DFT results

According to LDA, NbSeTe (P-6m2) (P-6m2 order with 35% unlike pairs) (remark: doubtful: it includes the strain energy of another functional's geometry) has an E_rel (reference: P-6m2 ordering, 30% unlike pairs) of -2.856 meV atom⁻¹.
At the rev-vdW-DF2 level, WSSe (P-6m2) (P-6m2 order with 5% unlike pairs) (remark: doubtful: it includes the strain energy of another functional's geometry) shows an E_rel (reference: P-6m2 ordering, 30% unlike pairs) of -1.199 meV atom⁻¹.
At the PBE+D3(BJ) level, MoSSe (P-3m1) (P-3m1 site ordering, fraction of unlike pairs = 10%) shows an E_rel (reference: P-6m2 ordering, 30% unlike pairs) of -2.290 meV atom⁻¹.
According to LDA, TaPI (P-6m2) (P-6m2 site ordering, fraction of unlike pairs = 5%) (remark: doubtful: it includes the strain energy of another functional's geometry) has an E_rel (reference: P-6m2 ordering, 30% unlike pairs) of -79.44 meV atom⁻¹.
According to LDA, NbSTe (P-6m2) (P-6m2 site ordering, fraction of unlike pairs = 5%) (remark: doubtful: it includes the strain energy of another functional's geometry) has an E_rel (reference: P-6m2 ordering, 30% unlike pairs) of 3.205 meV atom⁻¹.
At the r2SCAN level, NbSSe (P-3m1) (P-3m1 site ordering, fraction of unlike pairs = 15%) (remark: doubtful: it includes the strain energy of another functional's geometry) shows an E_rel (reference: P-6m2 ordering, 30% unlike pairs) of 1.126 meV atom⁻¹.
At the MACE-MPA-0 (machine-learned potential) level, ScTaSbP (P63mc) shows an E_rel (reference: P-6m2 ordering, 30% unlike pairs) of -15.20 meV atom⁻¹.